Calculated properties

With DFT-PBE, we obtain for Fe2Ni [P-3m1] a mass density of 8.159 g/cm³, a unit cell dimension a of 2.528 Å, a c lattice constant of 6.264 Å and a minimum nearest-neighbour distance for Ni of 2.521 Å. With LAK, we obtain for Sr2PbTiO6 [I4/m, no. 87] (remark: doubtful) a harmonic average of the effective mass of holes over crystal directions of 2.483 mₑ. With DFT-PBEsol, we obtain for CoZnSe2 [Cm, no. 8] a mass density of 5.660 g/cm³, an avg. NN distance rNN of 2.350 Å, a unit cell dimension a of 6.619 Å, a unit-cell edge length b of 3.871 Å, a c lattice constant of 6.465 Å and a β (conventional cell) of 90.42 deg. Calculations on In6Te2Se3S [Cm, no. 8] with r2SCAN+rVV10 yield a harmonic average of the effective mass of holes over crystal directions of 0.245 mₑ. Calculations on Ti3Se2Te4 [P3m1] with PBE+D3(BJ) yield a unit cell dimension a of 3.622 Å, a c lattice constant of 18.75 Å, a mass density of 6.329 g/cm³, an avg. NN distance rNN of 2.655 Å, a minimum first-shell coordination distance d_min of Te of 2.734 Å and a maximum distance from Te to its first-shell neighbors of 2.773 Å. Calculations on Al3BN4 [Pm, no. 6] with DFT-PBEsol yield a volume per atom of 9.3 Å^3/atom. Calculations on Hf3Cu4Ge2 [P-62m] with DFT-r2SCAN yield a volume per atom of 15.3 Å^3/atom. Calculations on Cu5Co3 [P-6m2, no. 187] with SevenNet-0 (machine-learned potential) yield a volume per atom of 12.7 Å^3/atom. With DFT-PBE, we obtain for ordered W0.5Mo0.5CoAl2 [Pmm2, no. 25] (-1% equibiaxial strain in (001)) (remark: not the ground state) a unit cell dimension a of 3.473 Å, a unit-cell edge length b of 3.820 Å, a c lattice constant of 8.310 Å, a mass density of 7.613 g/cm³, an avg. NN distance rNN of 2.581 Å and a minimum first-shell coordination distance d_min of Co of 2.573 Å. Calculations on GeSi2O6 [C222] with PBE+D3(BJ) yield a CBM effective mass of 0.55 mₑ. With DFT-PBEsol, we obtain for HfCrN2 [P-6m2, no. 187] a formation enthalpy of -0.92 eV/atom. Calculations on Al3PAs2 [Cmc21, no. 36] (uniaxially strained by +3% along [010], zero transverse strain) with DFT-PBEsol yield an ε(0) of 11.6. With GW (G0W0 from PBEsol), we obtain for common salt (keeping the AgCl lattice) a calculated VBM–CBM gap of 8.40 eV. In the lab, unstrained NaCl (rock-salt, Fm-3m) shows a band gap of 8.5 eV (approximate). With GFN1-xTB (tight binding), we obtain for RePt9 [P-6m2, no. 187] (external pressure of 12 GPa) (remark: doubtful: it relaxed to a cell whose proportions differ from the given one's by over 8%) a volume per atom of 16.4 Å^3/atom. With DFT-PBE, we obtain for Co2CuAl2 [R-3m, no. 166] (-2.4% equibiaxial strain in (0001)) a density of states N(E) averaged over approximately EF ± 0.2 eV of 1.117 states/eV per atom, a spin polarization P close to the Fermi level of -56.75 % and a maximum atom-resolved spin moment of 1.293 μB. Calculations on a 2D slab of HAlO2 (in-plane uniaxial ε = +2.4%, ⊥ shortest lattice translation, other dimensions kept constant) with DFT-PBE (remark: doubtful: the differences between the cells may be largely numerical noise or rounding) yield a harmonic average of the effective mass of holes over crystal directions of 0.762 mₑ. Calculations on a 2D slab of germanium(II) sulfide (uniaxial Δa/a0 = +1.5% at fixed transverse dimensions, with a the shortest lattice vector) with DFT-PBE (remark: without LO-TO splitting) yield a highest Γ-point phonon frequency of 334 cm^-1. With PBE+U, we obtain for K2Ti7Cr2O19 [C2/m] a unit cell dimension a of 12.64 Å, a unit-cell edge length b of 3.812 Å, a c lattice constant of 15.70 Å and a β (conventional cell) of 104.1 deg. With DFT (LDA), we obtain for ZrSnTe4 [P2/m, no. 10] a calculated VBM–CBM gap of 0.00 eV. Calculations on MgCd2ZnSe4 [Amm2] (-2.4% uniaxial strain along [100]) with DFT-PBEsol (remark: doubtful) yield a relative permittivity εr (electronic contribution, averaged over directions) of 6.988 and a zero-frequency electronic refractive index (directional average) of 2.643. With DFT-PBEsol, we obtain for Ba2SrIrO6 [Fm-3m] (remark: not the ground state) a formation enthalpy of -2.12 eV/atom. Calculations on In4Se3S [P-3m1] (P-3m1 order with 0% unlike pairs) with r2SCAN+D3(BJ) yield an energy difference ΔE with respect to the P3m1 ordered configuration of -0.323 meV atom⁻¹. Calculations on ZrSiC2 [R3m, no. 160] with HSE06@PBE yield a calculated minimum direct energy gap of 1.817 eV. With DFT-PBE, we obtain for CsSnBrCl2 [P4/mmm, no. 123] a CBM effective mass of 0.14 mₑ.